Calculated properties

amorphous phase of In-Ga-Zn-O with 1:2:1 cation stoichiometry, Zn atom (neighbours O at 1.94, 1.95, 2.02 and 2.05 Å; nearest metal Ga at 2.97 Å; 2.21 Å from the defect) at interstitial H (charge +1; as a hydroxyl; nearest metals Zn at 2.2 Å, Zn at 2.6 Å, Ga at 2.7 Å, Ga at 2.8 Å and In at 2.9 Å)
functional: HSE06 ΔSCF on r²SCAN geometries
remark: not checked against measurements; a learned potential made the glass; without the cell's charged background, about 0.2 eV higher per unit of positive charge
E_B(Zn 2p) − ⟨E_B(Zn 2p, defect-free film)⟩: -0.05 eV

amorphous Al2O3 on amorphous InGaZnO4, Zn atom (bonded to 4 O at 1.94 to 2.05 Å; 2.9 Å from the defect's centre; 0.3 Å into the amorphous InGaZnO4 from the interface) at C on O's site with added H (charge +7; 2.8 Å into the amorphous InGaZnO4 from the interface) in a stack
functional: HSE06 ΔSCF
remark: atoms' shifts narrowly missed their lab check; one small model of the interface; includes a wider rearrangement of the stack; an unsure alignment; atoms move off their sites
Zn 2p binding energy shift with respect to the same atom without the defect: 2.46 eV

a-InZnO (In:Zn = 1:3), Zn atom (with a share of the trapped electrons; neighbours O at 1.96, 2.01 and 2.01 Å; nearest metal Zn at 2.80 Å; 1.48 Å from the defect) at an O vacancy (charge 0; the missing O was bonded to 1 In and 3 Zn; nearest metals Zn at 1.5 Å, Zn at 1.5 Å, In at 2.1 Å, Zn at 2.5 Å and Zn at 3.0 Å)
functional: LAK ΔSCF on r²SCAN geometries
remark: not checked against measurements; a learned potential made the glass; it may ionize in a larger cell
E_B(Zn 2p) − ⟨E_B(Zn 2p, defect-free film)⟩: -0.03 eV

amorphous Ga-Zn oxide (Ga:Zn = 2:1), metal atom (of those within 4 Å) whose 1s level changes most at an O vacancy (charge +2)
functional: HSE06 ΔSCF on r²SCAN geometries
remark: not checked against measurements; a learned potential made the glass; without the cell's charged background, about 0.2 eV higher per unit of positive charge; some sites include a lasting rearrangement of the glass
mean Zn 2p core-level binding-energy shift over the 7 sites bonded to 3 O (relative to the Zn mean in the defect-free film): 0.70 eV
mean Zn 2p core-level binding-energy shift over the 4 sites bonded to 4 O (relative to the Zn mean in the defect-free film): 0.43 eV

amorphous Al2O3/amorphous InGaZn4O7 heterostructure, Zn atom (bonded to 4 O at 1.96 to 2.13 Å; 4.1 Å from the defect's centre; 1.3 Å into the amorphous Al2O3 from the interface) at C on O's site with added H (charge +7; 2.8 Å into the amorphous InGaZn4O7 from the interface) in a stack
functional: r²SCAN ΔSCF on HSE06 geometries
remark: atoms' shifts narrowly missed their lab check; one small model of the interface; includes a wider rearrangement of the stack; an unsure alignment; atoms move off their sites; includes this model's interface dipole
ΔBE(Zn 2p) vs. the interior mean of defect-free amorphous InGaZn4O7: 1.95 eV

amorphous phase of In-Ga-Zn-O with 5:1:6 cation stoichiometry, Zn atom (with a share of the trapped electrons; neighbours O at 1.93, 2.08 and 2.13 Å; nearest metal Zn at 2.46 Å; 1.64 Å from the defect) at an O vacancy with one H 2.7 Å away (charge -1; as H on metal; the missing O was bonded to 1 In and 3 Zn; the metals nearest to the vacant site are Zn at 1.6 Å, Zn at 1.8 Å, In at 2.0 Å, Zn at 2.2 Å and Zn at 3.1 Å)
functional: HSE06 ΔSCF on r²SCAN geometries
remark: not checked against measurements; a learned potential made the glass; it may ionize in a larger cell; metals trap two of the electrons, and in HSE06 such forms are almost never as stable as charge +1; without the cell's charged background, about 0.2 eV higher per unit of positive charge
E_B(Zn 2p) − ⟨E_B(Zn 2p, defect-free film)⟩: -0.34 eV

amorphous phase of In-Ga-Zn-O with 2:1:2 cation stoichiometry, Zn atom (neighbours O at 1.92, 2.00 and 2.02 Å; H at 1.63 Å; nearest metal In at 3.05 Å; 1.63 Å from the defect) at an O vacancy holding one H (charge +1; as H on metal; the missing O was bonded to 3 In and 1 Zn; nearest metals In at 1.8 Å, Zn at 2.0 Å, In at 2.2 Å, Ga at 3.5 Å and Zn at 3.7 Å)
functional: r²SCAN ΔSCF
remark: not checked against measurements; a learned potential made the glass; includes a lasting rearrangement of the glass; without the cell's charged background, about 0.2 eV higher per unit of positive charge
E_B(Zn 2p) − ⟨E_B(Zn 2p, defect-free film)⟩: 0.23 eV

amorphous phase of In-Ga-Zn-O with 2:1:3 cation stoichiometry, Zn atom (neighbours O at 1.94, 1.97, 2.10, 2.20 and 2.30 Å; nearest metal Zn at 2.48 Å), undefected host, quenched structure no. 4
functional: HSE06 ΔSCF on r²SCAN geometries
remark: not checked against measurements; a learned potential made the glass
E_B(Zn 2p) − ⟨E_B(Zn 2p, defect-free film)⟩: -0.32 eV

ZnSe (zinc(II) selenide), selenium vacancy (V_Se), charge 0, atom: Zn with 3 Se at 2.38 Å, 3.0 Å from the defect
functional: PBEsol ΔSCF on r²SCAN geometries
remark: such values missed their lab check, which had only other elements
Zn 2p binding energy shift with respect to the pristine bulk: 0.50 eV

a-InZnO (In:Zn = 5:1), Zn atom (neighbours O at 1.89, 2.02, 2.03 and 2.05 Å; nearest metal In at 2.77 Å; 1.33 Å from the defect) at an O vacancy (charge +2; the missing O was bonded to 3 In and 1 Zn; nearest metals Zn at 1.3 Å, In at 2.3 Å, In at 2.4 Å, In at 2.9 Å and Zn at 3.2 Å)
functional: r²SCAN ΔSCF
remark: not checked against measurements; a learned potential made the glass; includes a lasting rearrangement of the glass; without the cell's charged background, about 0.2 eV higher per unit of positive charge
E_B(Zn 2p) − ⟨E_B(Zn 2p, defect-free film)⟩: 0.67 eV

amorphous phase of In-Ga-Zn-O with 2:1:1 cation stoichiometry, Zn atom (neighbours O at 1.90, 1.92, 2.04 and 2.20 Å; nearest metal Zn at 2.90 Å; 3.39 Å from the defect) at an O vacancy (charge +2; the missing O was bonded to 1 In, 2 Ga and 1 Zn; nearest metals Ga at 2.1 Å, Ga at 2.3 Å, In at 2.7 Å, Ga at 3.0 Å and Zn at 3.0 Å)
functional: LAK ΔSCF on r²SCAN geometries
remark: not checked against measurements; a learned potential made the glass; includes a lasting rearrangement of the glass; without the cell's charged background, about 0.2 eV higher per unit of positive charge
E_B(Zn 2p) − ⟨E_B(Zn 2p, defect-free film)⟩: 0.43 eV

GaN (gallium(III) nitride), zinc–tin defect pair (Zn_Ga–Sn_Ga), charge 0, atom: Zn with 4 N at 2.00 to 2.04 Å, part of the defect
functional: PBEsol ΔSCF on r²SCAN geometries
remark: such values missed their lab check, which had only other elements
Zn 2p BE shift referenced to the zinc-on-gallium defect with charge -1: 0.46 eV